Simulation summary

Task: estimate the r2SCAN result for Ti3Co4Sn (space group P4/mmm).
Answer: interband ε_2 averaged over 800–2500 nm 16

Q: What does r2SCAN+U+rVV10 give for Cs4LiMn3Br12 (space group Im-3m)?
A: The Mn quadrupolar asymmetry parameter η_Q is 0.00, the magnitude of e²qQ/h at the Mn site is 22.2 MHz and the highest-frequency Mn NQR line is 6.66 MHz.

Task: estimate the r2SCAN+rVV10 shifted to the HSE06 gap result for K4PtP2S8 (space group P-1).
Answer: refractive index n at 38° from [100] (λ = 589 nm) 2.05, refractive index at 589 nm in a direction 47° from the b axis 2.07 and 589 nm refractive index for polarization 40° off the c-axis 2.30

Q: What does r2SCAN give for Sr6Zn5Al (space group Cmmm)?
A: The rigidity modulus is 19.2 GPa, the Young's modulus is 47.0 GPa, the Poisson's coefficient ν is 0.22, the density is 4.10 g/cm³, the incompressibility K is 28.3 GPa and the universal anisotropy index A^U is 0.39.

Q: What does r2SCAN+rVV10 give for C4H10Cl3N2O2U (space group P-1)?
A: The elastic stiffness C44 is 12.1 GPa, the elastic stiffness C55 is 3.5 GPa, the elastic stiffness C66 is 12.2 GPa, the elastic stiffness C14 is 0.7 GPa, the elastic stiffness C15 is 3.2 GPa and the elastic stiffness C16 is 0.4 GPa.

Q: What does r2SCAN+rVV10 give for BaTa3Se6 (space group P63/mcm)?
A: The D(E_F) with spin-orbit interaction is 0.40 per eV per atom.

Q: What does r2SCAN give for SmZnSn (space group P63/mmc)?
A: The 450 nm reflectance is 50 %, the 550 nm reflectance is 48 %, the 633 nm reflectance is 56 % and the 650 nm reflectance is 57 %.

Q: What does r2SCAN give for La2MnFeSi4 (space group Amm2)?
A: The mean Bader basin volume V_Bader of La is 21.4 Å3, the mean Bader basin volume V_Bader of Mn is 13.6 Å3, the mean Bader basin volume V_Bader of Fe is 14.7 Å3 and the mean Bader basin volume V_Bader of Si is 20.4 Å3.